| crystal | space group | case | theory | remark | result |
|---|---|---|---|---|---|
| rutile VO2 | P42/mnm | (100) surface, 6.9 Å film | LDA | doubtful | DOS near EF (about ±0.2 eV) 0.865 states/eV per atom |
| Al5Mg | - | (010) slab, thickness ≈ 7 Å, indexed as {110} in the underlying cubic cell | LDA | - | calculated band gap 0.00 eV |